formula & case & method & remark & NQCC C_Q for Ga-71 [MHz] \\
\hline
low-density a-InGaZnO$_4$ (ρ = 5.53 g/cm³) & Ga atom (bonded to 4 O at 1.80 to 1.90 Å), defect-free, melt-quenched sample 7 & r²SCAN with semicore states & such values missed their lab check; a learned potential made the glass & 36.9 \\